Within GGA-PBE, HfZr₇N₈ (C2/m, monoclinic) is found to have a DOS within ~0.4 eV of EF of 0.318 states/eV per atom. Within GGA-PBE, a neutral Vac_{Ir} center in CuIr₂S₄ (I4₁/amd, tetragonal) (supercell of 28 atoms) is found to have an average outward displacement of the defect's nearest neighbors of 0.102 Å and a largest host-atom relaxation distance of 0.170 Å.